Task: estimate the r²SCAN+rVV10 result for Pb5Zr4TiO15 (space group Cm).
Answer: net magnetization 0.0 μ_B/atom

Task: estimate the r2SCAN result for Ni5RhIn3PbSn2 (space group Pmm2).
Answer: heat of formation -0.2 eV per atom

Task: estimate the DD-RSH-CAM, as a correction to r²SCAN+rVV10 result for the trigonal ordered MgTe0.8Se0.2(10-10) surface (space group P3m1).
Answer: ionization energy (IE) calculated with the DD-RSH-CAM hybrid functional 6.67 eV and EA (DD-RSH-CAM) 3.29 eV

Q: What does HSE06 give for rhombohedral GaO6TlZn3 (space group R3m)?
A: The theoretical Eg is 2.0 eV.